Calculated properties

Compound & System & Method & Remark & Result \\
\hline
reaction Ru(C2H5)Cp(CO)2* → Ru(C2H5)Cp(CO)* + CO* on Ru(10-15) precovered with 1.8 (Cp) per nm² & surface cell area 1.69 nm² & optB88-vdW//rev-vdW-DF2 & the same calculation in rev-vdW-DF2 missed its lab check on clean surfaces' barriers; it binds differently on the clean surface & energy of the transition state less that on the clean surface, both relative to the gas -0.02 eV \\
amorphous InGaZnO_x (In/Ga/Zn molar ratio 2/2/1) & random O atom, no defects introduced & LAK with a full core hole on r2SCAN geometries & such values missed their lab check; a learned potential made the glass & onset of the O K-edge absorption (where the cross-section reaches 0.25 Mb, with 1 eV broadening, calibrated to ZnO's measured peak, mean over the 4 sites where it's bonded to 3 In and 1 Ga) 531.72 eV; onset of the O K-edge absorption (where the cross-section reaches 0.25 Mb, with 1 eV broadening, calibrated to ZnO's measured peak, mean over the 6 sites where it's bonded to 3 In and 1 Zn) 531.78 eV; onset of the O K-edge absorption (where the cross-section reaches 0.25 Mb, with 1 eV broadening, calibrated to ZnO's measured peak, mean over the 13 sites where it's bonded to 1 In and 2 Ga) 532.33 eV; onset of the O K-edge absorption (where the cross-section reaches 0.25 Mb, with 1 eV broadening, calibrated to ZnO's measured peak, mean over the 3 sites where it's bonded to 1 In, 2 Ga and 1 Zn) 532.38 eV; onset of the O K-edge absorption (where the cross-section reaches 0.25 Mb, with 1 eV broadening, calibrated to ZnO's measured peak, mean over the 8 sites where it's bonded to 1 In, 1 Ga and 1 Zn) 531.69 eV; onset of the O K-edge absorption (where the cross-section reaches 0.25 Mb, with 1 eV broadening, calibrated to ZnO's measured peak, mean over the 3 sites where it's bonded to 1 In, 1 Ga and 2 Zn) 532.41 eV \\
β-trisilicon tetranitride & aluminum incorporated on the silicon sublattice (Al$_{\mathrm{Si}}$), neutral charge state with 1 unpaired electron & DFT-HSE06 & its small supercell probably lowers the symmetry & on-site force constant of Al (softest direction) 17.8 eV/Å²; on-site force constant of Al (intermediate direction) 27.7 eV/Å²; on-site force constant of Al (stiffest direction) 31.2 eV/Å² \\
deposition of solid W from gaseous WCl$_{6}$ and HCHO by WCl$_{6}$ + 3 HCHO → W + 3 CO + 6 HCl, with all other species gaseous & - & rev-vdW-DF2 & this method missed its lab check, putting depositions too far uphill & electronic reaction energy 2.52 eV; reaction free energy with each gas at 1 bar (200 °C) -1.36 eV; reaction free energy with each gas at 1 bar (300 °C) -2.06 eV; reaction free energy with each gas at 1 bar (400 °C) -2.75 eV \\